Simulation summary

InGaZnO4 in the amorphous state, Zn atom (bonded to 4 O; 3.52 Å from the defect) at an O vacancy holding one H (charge -1; as H on metal; the missing O was bonded to 3 In and 1 Zn; nearest metals Zn at 1.7 Å, In at 2.0 Å, In at 2.3 Å, In at 2.3 Å and Zn at 3.0 Å)
functional: r2SCAN
remark: not checked against measurements; a learned potential made the glass; it may ionize in a larger cell; metals trap two of the electrons, and in HSE06 such forms are almost never as stable as charge +1; without the cell's charged background, about 0.2 eV higher per unit of positive charge; with the core hole its sign may differ
initial-state Zn 1s binding-energy shift (relative to its element's mean in the defect-free film): 0.11 eV
initial-state Zn 1s binding-energy shift (relative to the same atom without the defect): 0.01 eV